DFT results

[r²SCAN+rVV10] Cu2MoBr6 (space group R-3), sheet, 1 layer: ΔE_f = -0.66 eV atom⁻¹
[rev-vdW-DF2] orthorhombic Ti2F3I3 (space group Amm2, No. 38): ΔE_f = -2.12 eV atom⁻¹
[DFT-HSE06] Ti6Ir5 (space group Cmmm), neutral Ir interstitial, 33-atom cell: density of electronic states g(E) within roughly 0.4 eV on either side of the Fermi level = 0.475 states/eV per atom
[HSE12] orthorhombic titanium iridium silicide (TiIrSi) (space group Pnma, No. 62): density of electronic states g(E) within roughly 0.4 eV on either side of the Fermi level = 0.440 states/eV per atom